First-principles data

rev-vdW-DF2 run on elementary step CHC* → CH* + C* on HfN(100) with mixed Hf/N termination (remark: this method missed its lab check; the program warned about an electronic state) finished: activation energy from the adsorbed reactant = 2.65 eV
rev-vdW-DF2 run on dissociation of adsorbed MoO2F2 into adsorbed MoO2F and F on Mo(321) (remark: this method missed its lab check; it probably has a faster way to split) finished: activation energy from the adsorbed reactant = 0.41 eV, apparent activation barrier, referenced to the gas-phase reactant = -4.77 eV
RPBE//rev-vdW-DF2 run on the reaction C2H2* → 2 CH* on Si-terminated NbSi2(10-12) finished: activation energy from the adsorbed reactant = 0.94 eV, apparent activation barrier, referenced to the gas-phase reactant = -1.14 eV
RPBE//rev-vdW-DF2 run on the reaction SiCl2N(CH3)2* → N(CH3)2* + SiCl2* on Ni-terminated δ-Ni2Si(100) (axes b < a < c) finished: activation energy from the adsorbed reactant = 1.30 eV